Co$_2$GeAs (P2$_1$/c)
functional: r2SCAN
real part of the dielectric function at 633 nm: 4.8
imaginary part of the relative permittivity at 633 nm: 19

HfNb$_3$B$_4$ (Pmm2)
functional: r2SCAN
real part of the dielectric function at 633 nm: 2.7
imaginary part of the relative permittivity at 633 nm: 19

LaRhAl$_4$ (Pmma)
functional: r2SCAN
real part of the dielectric function at 633 nm: 3.7
imaginary part of the relative permittivity at 633 nm: 30

Ca$_2$Mg$_3$Sn$_4$ (Cmce)
functional: r2SCAN
real part of the dielectric function at 633 nm: -0.97
imaginary part of the relative permittivity at 633 nm: 9.9